| crystal | space group | system | functional | remark | result |
|---|---|---|---|---|---|
| ordered BaAu3Si0.5Ge0.5 | P4mm | 8 GPa | PET-OMat-S (machine-learned potential) | - | cell volume per atom 22 Å³/atom |
| Ba2Rh2Zn | R-3m | +1.6% (10-10) biaxial strain, out-of-plane dimension fixed | GGA-PBEsol | doubtful | average DOS within approximately ±0.2 eV of the Fermi level 1.074 states/eV per atom |
| LaTiCu2Ni2 | P-3m1 | - | r2SCAN meta-GGA | - | calculated bandgap energy 0.0 eV |
| La2Pd | R-3m | - | HSE06 hybrid DFT | - | calculated bandgap energy 0.0 eV |
| SiO2 | Cc | biaxial ε∥ = +1.5%, (001) plane | r2SCAN meta-GGA | - | energy difference ΔE with respect to the unstrained lattice 0.786 meV atom⁻¹; mean biaxial stress (tension positive) 0.880 GPa |
| Mg3Hg2STe4 | R3m | +3% uniaxial strain along [1-100] | GGA-PBEsol | - | cell volume per atom 32 Å³/atom |
| 3R-LaCuO2 | - | biaxial ε∥ = +1.6%, (10-10) plane | HSE06 hybrid DFT | - | electron band mass 0.72 mₑ |
| Nb2CoSb | P21/m | - | PBEsol+DMFT | - | maximum long-time d-shell magnetic moment in the paramagnetic phase 0.447 μB; largest instantaneous d-shell moment m_inst 1.760 μB; effective mass enhancement 1.475 |
| CsCrSO6 | P312 | UUD spin structure | DFT-LDA | - | net magnetic moment μ 0.0 Bohr magnetons per atom |
| K2NiPbO4 | P2/m | FM state | r²SCAN+rVV10 | - | heat of formation -1.4 eV atom⁻¹ |
| C10H5ClO3 | P-1 | - | HSE06+D3 | doubtful | hole eff. mass (directional harmonic avg.) 6.910 mₑ |
| W2ReSSe5 | Cm | +3% biaxial strain in the (001) plane | r²SCAN+D3(BJ) | - | cell volume per atom 21 Å³/atom |
| In7Te10 | R32 | biaxial ε∥ = +0.75%, (0001) plane | r2SCAN meta-GGA | - | lattice strain perpendicular to the (0001) planes -0.294 % |
| MoCo7 | P-6m2 | - | HSE06 hybrid DFT | - | average DOS within approximately ±0.2 eV of the Fermi level 0.317 states/eV per atom; spin polarization around the Fermi energy -8.06 %; largest on-site spin moment 2.140 μB |
| Ga2Al4P5As | Cm | biaxial ε∥ = +2%, (001) plane | r2SCAN meta-GGA | - | maximum first-shell Ga–neighbour separation r_max 2.447 Å; lattice strain perpendicular to the (001) planes -1.487 % |
| SnGeO3 | Cmcm | - | HSE06 hybrid DFT | - | cell volume per atom 13 Å³/atom |